Simulation summary

ωB97M-V//ωB97X-D3(BJ) predicts that the gas-phase dissociative electron attachment e⁻ + Ti(NMe2) → Ti + NMe2⁻ (remark: not checked against measurements; a ground state's spin is unsure) has a thermochemical threshold energy at 0 K of 2.22 eV.
PBE0-D3(BJ)//ωB97X-D3(BJ) predicts that the gas-phase dissociative ionization e⁻ + AlMe2(NCO) → AlMe2⁺ + NCO + 2 e⁻ (remark: not checked against measurements) has a thermochemical threshold energy at 0 K of 11.52 eV.
B2GP-PLYP-D3(BJ)//ωB97X-D3(BJ) predicts that the gas-phase ion-pair formation e⁻ + Ru(C4H6)(CO)3 → Ru(CO)3⁻ + 1,3-C4H6⁺ + e⁻ (ligand: butadiene) (remark: not checked against measurements) has a thermochemical threshold energy at 0 K of 9.71 eV.
PBE0-D3(BJ)//ωB97X-D3(BJ) gives the gas-phase dissociative ionization e⁻ + GeMe3I → GeMe3 + I⁺ + 2 e⁻ (remark: not checked against measurements) a thermochemical threshold energy at 0 K of 13.56 eV.
B2GP-PLYP-D3(BJ)//ωB97X-D3(BJ) predicts that the gas-phase dissociative ionization e⁻ + InMe2(NEtMe) → InMe2 + NEtMe⁺ (rearranged) + 2 e⁻ (remark: not checked against measurements) has a thermochemical threshold energy at 0 K of 7.88 eV.
B2GP-PLYP-D3(BJ)//ωB97X-D3(BJ) gives the gas-phase EI fragmentation pathway WHF₄ + e⁻ → WF₄ + H⁺ + 2e⁻ (remark: not checked against measurements) a thermochemical threshold energy at 0 K of 15.83 eV.
B2GP-PLYP-D3(BJ)//ωB97X-D3(BJ) gives the gas-phase DEA reaction CHFBrI + e⁻ → CHFBr + I⁻ (remark: not checked against measurements) a thermochemical threshold energy at 0 K of -0.87 eV.
B2GP-PLYP-D3(BJ)//ωB97X-D3(BJ) gives electron-impact polar dissociation of Co(NO) gas to NO⁻ + Co⁺ (remark: not checked against measurements; a ground state's spin is unsure; lacks the spin-orbit correction) a thermochemical threshold energy at 0 K of 7.90 eV.
B2GP-PLYP-D3(BJ)//ωB97X-D3(BJ) gives the gas-phase dissociative ionization e⁻ + HfMeF2 → HfMeF + F⁺ + 2 e⁻ (remark: not checked against measurements; the spin-orbit correction may lower a closed shell slightly too much) a thermochemical threshold energy at 0 K of 24.20 eV.
r2SCAN-D4//ωB97X-D3(BJ) gives the gas-phase EI fragmentation pathway ZnH(NH₂) + e⁻ → Zn(NH₂) + H⁺ + 2e⁻ (remark: not checked against measurements) a thermochemical threshold energy at 0 K of 17.00 eV.
CCSD(T)//ωB97X-D3(BJ) predicts that the gas-phase ion-pair formation e⁻ + AlH(NEtMe) → AlH⁻ + NEtMe⁺ (rearranged) + e⁻ (remark: not checked against measurements) has a thermochemical threshold energy at 0 K of 7.48 eV.
CCSD(T)//ωB97X-D3(BJ) predicts that the gas-phase dissociative ionization e⁻ + InCl2(PH3) → InCl(PH3)⁺ + Cl + 2 e⁻ (remark: not checked against measurements) has a thermochemical threshold energy at 0 K of 10.40 eV.
B2GP-PLYP-D3(BJ)//ωB97X-D3(BJ) gives the electron-capture-induced dissociation of vapor-phase Rh(SiH₃) into SiH₃ and Rh⁻ (remark: not checked against measurements; an atom's spin-orbit lowering may be too small) a thermochemical threshold energy at 0 K of 1.86 eV.
PBE0-D3(BJ)//ωB97X-D3(BJ) gives the gas-phase EI fragmentation pathway MoOCl₄ + e⁻ → MoCl₄ + O⁺ + 2e⁻ (remark: not checked against measurements) a thermochemical threshold energy at 0 K of 18.28 eV.
B2GP-PLYP-D3(BJ)//ωB97X-D3(BJ) gives the gas-phase dissociative electron attachment e⁻ + MoCl5(SMe2) → MoCl4(SMe2)⁻ + Cl (remark: not checked against measurements) a thermochemical threshold energy at 0 K of -0.67 eV.
B2GP-PLYP-D3(BJ)//ωB97X-D3(BJ) predicts that the gas-phase ion-pair formation e⁻ + ZrCl4(SMe2) → ZrCl4⁻ + Me2S⁺ + e⁻ (remark: not checked against measurements) has a thermochemical threshold energy at 0 K of 7.87 eV.